formula & case & theory & remark & result \\
\hline
Si(100)-(2×1), with one H on each dimer atom & band of the bend of SiH bonded to three Si (2 modes per cell) at the reacting site after the step Si-H* + HfBr4 → Si-HfBr3* + HBr, 1.2 nm² cell & r2SCAN+rVV10 & the product may have lower forms & harmonic wavenumber of the band's lowest mode 610 cm-1; harmonic wavenumber of the band's highest mode 619 cm-1 \\
α-cristobalite SiO2(101) with 4.9 single silanols per nm² & band of the O-H stretch of weakly hydrogen-bonded OH bonded to Si (3 modes per cell) at the reacting site after the step O-H* + SiMe3Cl → O-SiMe2Cl* + CH4, 1.6 nm² cell & r2SCAN+rVV10 & such values missed their lab check in r2SCAN+rVV10; the product may have lower forms & harmonic wavenumber of the band's lowest mode 3709 cm-1; harmonic wavenumber of the band's highest mode 3749 cm-1; harmonic wavenumber (as seen by a field normal to the surface) 3736 cm-1; harmonic wavenumber (as seen by a field parallel to the surface) 3728 cm-1 \\
β-Si3N4(0001) covered with NH2 (6.0 nm⁻²) and NH (6.0 nm⁻²) & band of the symmetric N-H stretch of weakly hydrogen-bonded NH2 bonded to Si (2 modes per cell) at the reacting site after the step N-MoF5* + N2H4 → N-MoF4(NHNH2)* + HF (earlier: MoF6 binds at N-H and loses F as HF; one surface proton had also moved), lateral cell size 1.5 nm² & r2SCAN+rVV10 & such values missed their lab check in r2SCAN+rVV10; the product may have lower forms & harmonic wavenumber of the band's lowest mode 3490 cm-1; harmonic wavenumber of the band's highest mode 3511 cm-1 \\